## single Ru adatom on Ta(110) with Ni in a quarter of its top layer
PBEsol results
remark: the added element's arrangement is assumed
distance to the nearest Ta atom (at its lowest site): 2.39 Å
height above the clean surface's outermost atom (at its lowest site): 1.21 Å
Bader charge (at its lowest site): -0.84 e
magnitude of its Hirshfeld spin moment (at its lowest site): 0.00 μB